Formula  System  Method  Remark  ¹⁷O quadrupolar coupling constant C_Q [MHz]
amorphous InGaZnO$_4$ with a low mass density of 5.53 g cm⁻³  O atom (bonded to 2 In and 1 Ga; 3.99 Å from the defect) at an O vacancy holding two H (charge 0; as two H on metals; the missing O was bonded to 1 Ga and 2 Zn; nearest metals Zn at 1.7 Å, Ga at 2.2 Å, Zn at 2.6 Å, Zn at 3.3 Å and Ga at 3.7 Å)  HSE06 on r2SCAN geometries  such values missed their lab check; a learned potential made the glass; includes a lasting rearrangement of the glass  6.24
In-Ga-Zn oxide (amorphous, 2:1:1 metal atomic ratio)  O atom (bonded to 1 In, 1 Ga and 1 Zn; 3.34 Å from the defect) at interstitial H (charge +1; as a hydroxyl; nearest metals Zn at 2.3 Å, Ga at 2.4 Å, Zn at 2.9 Å, Zn at 3.0 Å and In at 3.0 Å)  HSE06 on r2SCAN geometries  such values missed their lab check; a learned potential made the glass; the structure isn't a minimum in HSE06  5.64